ilmenite-type zinc metatitanate in R$\bar{3}$, Ti$_\text{Zn}$ center by r²SCAN with HSE06 band edges (remark: further charges may be stable) -> emission width at 300 K (hole capture at charge +1) 0.54 eV
olivine-type Mg$_{2}$SiSe$_{4}$, V$_\text{Se}$ center, 8d site (0.17, 0.52, 0.25) by r²SCAN with HSE06 band edges (remark: further charges may be stable) -> emission width at 300 K (electron capture at charge +1) 0.58 eV